Calculated properties

## Ge2TeSe (space group R3m), (11-20) surface
r2SCAN+rVV10 results
ionization energy (IE) calculated with a semilocal XC functional: 4.71 eV
E_vac − E_CBM (semilocal DFT): 4.14 eV